DFT results

monoclinic NaVH3BP2O10 [C2/c, #15] by r2SCAN+U → abs(C_Q) for V 9.72 MHz, frequency of the uppermost V NQR line 2.07 MHz, boron electric field gradient (V_zz) -0.32 ×10²¹ V/m², electric field gradient asymmetry η at the boron nucleus 0.64, abs(C_Q) for B 0.317 MHz, frequency of the uppermost B NQR line 0.169 MHz
monoclinic Cu2Zn7Ga2 [C2/m, #12] by r2SCAN → abs(C_Q) for Ga 16.1 MHz, frequency of the uppermost Ga NQR line 9.08 MHz
tetragonal NbVAl2 [P4/mmm, #123] by r2SCAN → abs(C_Q) for V 3.39 MHz, frequency of the uppermost V NQR line 0.726 MHz, aluminum electric field gradient (V_zz) -2.40 ×10²¹ V/m², electric field gradient asymmetry η at the aluminum nucleus 0.31, abs(C_Q) for Al 8.51 MHz, frequency of the uppermost Al NQR line 2.51 MHz
monoclinic LaCuSeS [P21/c, #14] by r2SCAN → abs(C_Q) for S 7.09 MHz, frequency of the uppermost S NQR line 3.75 MHz
Cs3K3HgF8 [R-3m] by r2SCAN → abs(C_Q) for K 3.30 MHz, frequency of the uppermost K NQR line 1.69 MHz
orthorhombic RuCuZnGa [Pmmm, #47] by r2SCAN → abs(C_Q) for Cu 26.9 MHz, frequency of the uppermost Cu NQR line 13.9 MHz, zinc electric field gradient (V_zz) 5.38 ×10²¹ V/m², electric field gradient asymmetry η at the zinc nucleus 0.17, abs(C_Q) for Zn 15.9 MHz, frequency of the uppermost Zn NQR line 4.74 MHz
monoclinic La2CoInO6 [P21/c, #14] by r2SCAN+U → abs(C_Q) for Co 4.26 MHz, frequency of the uppermost Co NQR line 0.882 MHz, indium electric field gradient (V_zz) 1.02 ×10²¹ V/m², electric field gradient asymmetry η at the indium nucleus 0.43, abs(C_Q) for In 19.1 MHz, frequency of the uppermost In NQR line 3.14 MHz
tetragonal Sr2IrAuN [P4/mmm, #123] by r2SCAN → abs(C_Q) for N 2.06 MHz, frequency of the uppermost N NQR line 1.55 MHz
monoclinic Bi2InS4Cl [C2/m, #12] by r2SCAN+rVV10 → abs(C_Q) for In 90.7 MHz, frequency of the uppermost In NQR line 14.5 MHz, chlorine electric field gradient (V_zz) -7.93 ×10²¹ V/m², electric field gradient asymmetry η at the chlorine nucleus 0.56, abs(C_Q) for Cl 15.7 MHz, frequency of the uppermost Cl NQR line 8.23 MHz
rhombohedral Mg6InSn12 [R-3, #148] by r2SCAN → abs(C_Q) for In 115 MHz, frequency of the uppermost In NQR line 19.2 MHz
BaMn(CO3)2 [R-3] by r2SCAN+U → abs(C_Q) for Mn 1.43 MHz, frequency of the uppermost Mn NQR line 0.430 MHz, carbon electric field gradient (V_zz) 2.94 ×10²¹ V/m², electric field gradient asymmetry η at the carbon nucleus 0.00, oxygen electric field gradient (V_zz) -12.3 ×10²¹ V/m², electric field gradient asymmetry η at the oxygen nucleus 0.99
monoclinic NiInZrTe3 [P21/m, #11] by r2SCAN+rVV10 → abs(C_Q) for In 63.0 MHz, frequency of the uppermost In NQR line 10.2 MHz, zirconium electric field gradient (V_zz) -2.51 ×10²¹ V/m², electric field gradient asymmetry η at the zirconium nucleus 0.02, abs(C_Q) for Zr 10.7 MHz, frequency of the uppermost Zr NQR line 3.20 MHz
Ni6GaAs [P4/mmm] by r2SCAN → abs(C_Q) for As 7.28 MHz, frequency of the uppermost As NQR line 3.64 MHz
tetragonal BaCuIn2Ge [I4mm, #107] by r2SCAN → abs(C_Q) for Cu 9.04 MHz, frequency of the uppermost Cu NQR line 4.52 MHz, indium electric field gradient (V_zz) 9.64 ×10²¹ V/m², electric field gradient asymmetry η at the indium nucleus 0.62, abs(C_Q) for In 180 MHz, frequency of the uppermost In NQR line 29.0 MHz
orthorhombic ZrZnIn [Cmmm, #65] by r2SCAN → abs(C_Q) for In 234 MHz, frequency of the uppermost In NQR line 36.2 MHz
Au7Zn2Ga2 [C2/m] by r2SCAN → abs(C_Q) for Ga 44.0 MHz, frequency of the uppermost Ga NQR line 22.0 MHz
NaCrTi2O6 [C2/c] by r2SCAN+U → abs(C_Q) for Cr 2.54 MHz, frequency of the uppermost Cr NQR line 1.37 MHz, titanium electric field gradient (V_zz) 3.04 ×10²¹ V/m², electric field gradient asymmetry η at the titanium nucleus 0.73, abs(C_Q) for Ti 18.2 MHz, frequency of the uppermost Ti NQR line 3.67 MHz
tetragonal SrScZrPt2 [I-4m2, #119] by r2SCAN → abs(C_Q) for Sc 20.3 MHz, frequency of the uppermost Sc NQR line 4.35 MHz, zirconium electric field gradient (V_zz) 7.44 ×10²¹ V/m², electric field gradient asymmetry η at the zirconium nucleus 0.00, abs(C_Q) for Zr 31.7 MHz, frequency of the uppermost Zr NQR line 9.50 MHz
tetragonal Zr2TiInC [P4/mmm, #123] by r2SCAN → abs(C_Q) for Ti 76.0 MHz, frequency of the uppermost Ti NQR line 16.3 MHz, indium electric field gradient (V_zz) -3.30 ×10²¹ V/m², electric field gradient asymmetry η at the indium nucleus 0.00, abs(C_Q) for In 61.7 MHz, frequency of the uppermost In NQR line 10.3 MHz
orthorhombic K2CuMnSe4 [Fddd, #70] by r2SCAN+rVV10 → abs(C_Q) for Cu 1.94 MHz, frequency of the uppermost Cu NQR line 0.973 MHz, manganese electric field gradient (V_zz) 0.53 ×10²¹ V/m², electric field gradient asymmetry η at the manganese nucleus 0.02, abs(C_Q) for Mn 4.25 MHz, frequency of the uppermost Mn NQR line 1.27 MHz
monoclinic Hf2ZrSe6 [C2/m, #12] by r2SCAN+rVV10 → abs(C_Q) for Zr 8.67 MHz, frequency of the uppermost Zr NQR line 2.60 MHz
cubic RaSrZrSnO6 [F-43m, #216] by r2SCAN → abs(C_Q) for O 2.88 MHz, frequency of the uppermost O NQR line 0.826 MHz
trigonal BaCaTc2O8 [P-3m1, #164] by r2SCAN → abs(C_Q) for Ca 2.87 MHz, frequency of the uppermost Ca NQR line 0.615 MHz, technetium electric field gradient (V_zz) -11.5 ×10²¹ V/m², electric field gradient asymmetry η at the technetium nucleus 0.50, abs(C_Q) for Tc 35.8 MHz, frequency of the uppermost Tc NQR line 5.84 MHz
tetragonal MoCo3Ga2 [P4/mmm, #123] by r2SCAN → abs(C_Q) for Ga 6.45 MHz, frequency of the uppermost Ga NQR line 3.22 MHz
hexagonal SrPt3In2 [P6/mmm, #191] by r2SCAN → abs(C_Q) for In 257 MHz, frequency of the uppermost In NQR line 42.8 MHz
Nb2VRu [P4/mmm] by r2SCAN → abs(C_Q) for V 4.43 MHz, frequency of the uppermost V NQR line 0.949 MHz, ruthenium electric field gradient (V_zz) -3.91 ×10²¹ V/m², electric field gradient asymmetry η at the ruthenium nucleus 0.00, abs(C_Q) for Ru 43.5 MHz, frequency of the uppermost Ru NQR line 13.0 MHz
SrAuScSe3 [Pnma] by r2SCAN → abs(C_Q) for Sc 7.47 MHz, frequency of the uppermost Sc NQR line 1.54 MHz
orthorhombic TiPt3Cu2 [Cmmm, #65] by r2SCAN → abs(C_Q) for Cu 8.90 MHz, frequency of the uppermost Cu NQR line 4.48 MHz
Fe6CoGe [P4/mmm] by r2SCAN → abs(C_Q) for Ge 3.24 MHz, frequency of the uppermost Ge NQR line 0.540 MHz
tetragonal Nb4GaSi [P4/mcc, #124] by r2SCAN → abs(C_Q) for Ga 26.9 MHz, frequency of the uppermost Ga NQR line 13.5 MHz, silicon electric field gradient (V_zz) 4.44 ×10²¹ V/m², electric field gradient asymmetry η at the silicon nucleus 0.00
zircon-type samarium arsenate by r2SCAN → abs(C_Q) for O 7.87 MHz, frequency of the uppermost O NQR line 2.36 MHz
tetragonal Pd2HfIn [P4/mmm, #123] by r2SCAN → abs(C_Q) for Hf 621 MHz, frequency of the uppermost Hf NQR line 133 MHz, indium electric field gradient (V_zz) -15.8 ×10²¹ V/m², electric field gradient asymmetry η at the indium nucleus 0.00, abs(C_Q) for In 296 MHz, frequency of the uppermost In NQR line 49.3 MHz